Calculated properties

Compound & Theory & Remark & Result \\
\hline
GaS on WS2 & r2SCAN+rVV10 with HSE06 band edges & this method failed a lab check: barrier for holes & E$_v$(WS$_2$) - E$_v$(GaS) 0.964 eV \\
vertical WSeTe/Mo$_{0.75}$W$_{0.25}$S$_2$ heterostructure of monolayers & r2SCAN+rVV10 with HSE06 band edges & this method failed a lab check: barrier for holes & E$_v$(Mo$_{0.75}$W$_{0.25}$S$_2$) - E$_v$(WSeTe) -1.43 eV \\
vertical SnSe/SnS$_2$ heterostructure of monolayers & r2SCAN+rVV10 with HSE06 band edges & unreliable, as it has next to no gap; this method failed a lab check: barrier for holes & E$_v$(SnS$_2$) - E$_v$(SnSe) -2.02 eV \\
GaS on BiI3 & r2SCAN+rVV10 with HSE06 band edges & this method failed a lab check: barrier for holes & E$_v$(BiI$_3$) - E$_v$(GaS) 0.00882 eV \\